DFT results

compound & symmetry & system & functional & remark & result \\
\hline
LiFeTiO4 & Imma & - & r2SCAN+U & - & formation enthalpy -2.51 eV atom⁻¹ \\
monoclinic Ca$_8$Mg$_8$SiO$_4$(AsO$_4$)$_7$F$_8$ & C2, No. 5 & (100) facet & r²SCAN & - & surface energy γ 0.99 J/m^2 \\
Ga2Te3 & Cc & - & r²SCAN & - & shear modulus G 18 GPa; Young modulus 44 GPa \\
hexagonal Hf$_3$Al$_3$C$_5$ & P6$_3$/mmc, No. 194 & (0001) facet & RPBE & on the Al side of (0001), C next to Al and C, O to Al & RPBE activation energy for CO* dissociation 1.13 eV; CO dissociation TS energy (RPBE) -0.32 eV; E$_{ads}$(dissociated CO, adjacent fragments, RPBE) -1.52 eV \\
tetragonal YAgBi$_2$ & P4/nmm, No. 129 & (001) facet & r2SCAN+rVV10 & - & surface energy γ 0.76 J/m^2 \\
orthorhombic MnCo$_5$Ga$_6$ & Immm, No. 71 & - & r²SCAN & - & magnetic moment per atom 0.00 Bohr magnetons per atom \\
tetragonal ZrNi$_4$As$_2$ & P4$_2$/mnm, No. 136 & - & r2SCAN+rVV10 & the magnetic order is undecided & magnetic moment per atom 0.08 Bohr magnetons per atom \\
orthorhombic BiAlO$_3$ & Pcca, No. 54 & - & HSE06 & - & magnetic moment per atom 0.00 Bohr magnetons per atom \\